Simulation summary

formula & symmetry & case & functional & calculated band gap [eV] \\
\hline
TiCo2P2 & P-3m1 & - & hybrid DFT (HSE06) & 0.00 \\
SrCrNiP2 & I-4m2 & (100) surface, thickness t = 11.4 Å & DFT (LDA) & 0.00 \\
alpha-Mg2C3 & - & (001) surface, thickness t = 9.3 Å & HISS & 1.95 \\
FeCo5Pd2 & P3m1 & (11-20) surface, thickness t = 3.8 Å & HSE12 & 0.00 \\
ScAlO3 & P21/m & (010) surface, thickness t = 11.3 Å & HSE12s & 5.12 \\
Pb2CdSeTe2 & C2/m & (100) surface, thickness t = 13.0 Å & hybrid DFT (HSE06) & 1.46 \\
BaAu3Si & I4mm & (100) surface, thickness t = 7.0 Å & hybrid DFT (HSE06) & 0.00 \\
Co3Ga2Ge2 & Immm & (100) surface, thickness t = 3.9 Å & hybrid DFT (HSE06) & 0.00 \\
LaAuGaAl2 & - & thin (100)-oriented layer, ~9 Å slab cut parallel to {100} of the tetragonal parent structure, with Sn occupying the outermost Al sites & WC & 0.00 \\
Ti3MoPt & Cmcm & (010) surface, thickness t = 7.9 Å & hybrid DFT (HSE06) & 0.00 \\
UB2O6 & C2 & - & HSE06+D3(BJ) & 4.78 \\
CaAuZn3 & - & thin (100)-oriented layer, ≈8 Å thick, Au → Pt substitution at the outermost Au sites & hybrid DFT (HSE06) & 0.00 \\
HfPd5In4 & P4/mmm & (110) surface, thickness t = 9.4 Å & hybrid DFT (HSE06) & 0.00 \\
Cu3AgCd2Sn2Se8 & C2 & - & WC & 0.00 \\
Ti3AuAl2 & P4/mmm & (110) surface, thickness t = 6.0 Å & hybrid DFT (HSE06) & 0.00 \\
Zr2Pt2AlBi & I-42d & (110) surface, 6.7 Å film & DFT (r2SCAN) & 0.00 \\